Computed values

AM05 run on rock-salt SrO in Fm-3m, Ta substituting for Sr, 1 in 16 (remark: doubtful) finished: net spin moment of the cell = 0.383 μB, largest spin moment on one atom = 0.129 μB
optB88-vdW run on (110)-oriented Hg2SeTe surface in Pmn21, 12.0 Å thick film (remark: doubtful: it includes the strain energy of another functional's geometry) finished: surface energy = 0.5 J/m²
SOGGA run on (001)-oriented NaSO4 surface in P-1, 17.3 Å thick film (remark: doubtful: it includes the strain energy of another functional's geometry) finished: surface energy = 0.2 J/m²
DFT-HSE06 run on MgZn2Se3 in I-4m2, (100) surface, 4.0 Å film finished: mean distance to the nearest neighbour = 2.403 Å, distance between the film's outermost nuclei = 2.759 Å, shortest distance between two atoms = 2.372 Å
DFT-r2SCAN run on SrCaPb2Te4 in P2/m, neutral lead self-interstitial (Pb_i), 32-atom cell, chemical potentials of the pure elements finished: formation energy = 2.4 eV
BEEF-vdW run on hawleyite (cadmium sulfide), iodine incorporated on the sulfur sublattice (IS), 1 of 16 replaced finished: theoretical widest gap near the Fermi level = 1.032 eV, theoretical gap between filled and empty levels = 0.000 eV [observed: undoped CdS (sphalerite, F-43m): band gap = 2.42 eV (298 K)]
PBEsol+D3(BJ) run on AlBiO4 in Cmmm, neutral Al vacancy, 24-atom cell finished: net spin moment of the cell = 2.976 μB, largest spin moment on one atom = 0.522 μB
TPSSh run on V2SiO5 in I41/amd, cadmium incorporated on the vanadium sublattice (Cd_V), 1 of 8 replaced finished: theoretical widest gap near the Fermi level = 0.659 eV, theoretical gap between filled and empty levels = 0.659 eV, net spin moment of the cell = 13 μB, largest spin moment on one atom = 1.956 μB